delta-Pd2Al3 by PBEsol + Boltzmann transport (remark: the same calculation in r2SCAN missed its lab check) => electron mean free path at 295 K, as ρλ over the phonon-limited resistivity (along a) 22.3 nm, electron mean free path at 295 K, as ρλ over the phonon-limited resistivity (along c) 24.3 nm, current-weighted electron mean free path at 295 K (along a) 24.1 nm, current-weighted electron mean free path at 295 K (along c) 26.7 nm